{"formula": "WMoS4", "sg": "P-3m1", "xc": "r2SCAN with spin–orbit coupling", "remark": "The undoped crystal's own electrons and holes change the coefficient by 10 μV/K or more up to 10¹⁸ per cm³ at 900 K, and the second set's often at heavier doping and lower temperature too. Those values hang on the gap, and on giving electrons and holes the same relaxation time. r2SCAN usually makes a gap too narrow. HSE06 gives these bands a gap of 1.33 eV", "undoped Seebeck coefficient (a, 600 K) [μV/K]": -119, "undoped Seebeck coefficient (a, 900 K) [μV/K]": -53}
{"formula": "CaP3", "sg": "P-1", "xc": "HSE06 with spin–orbit coupling", "undoped Seebeck coefficient (third, 300 K) [μV/K]": -528, "undoped Seebeck coefficient (third, 600 K) [μV/K]": -303, "undoped Seebeck coefficient (third, 900 K) [μV/K]": -219}
{"formula": "CaMg2Sb2", "sg": "P-3m1", "xc": "r2SCAN with spin–orbit coupling", "remark": "The undoped crystal's own electrons and holes change the coefficient by 10 μV/K or more up to 10¹⁸ per cm³ at 900 K, and the second set's often at heavier doping and lower temperature too. Those values hang on the gap, and on giving electrons and holes the same relaxation time. r2SCAN usually makes a gap too narrow. HSE06 gives these bands a gap of 1.14 eV", "undoped Seebeck coefficient (600 K) [μV/K]": -146, "undoped Seebeck coefficient (900 K) [μV/K]": -150}
{"formula": "BaCaMgSb2", "sg": "Cmc21", "xc": "HSE06 with spin–orbit coupling", "undoped Seebeck coefficient (c, 300 K) [μV/K]": 755, "undoped Seebeck coefficient (c, 600 K) [μV/K]": 411, "undoped Seebeck coefficient (c, 900 K) [μV/K]": 289}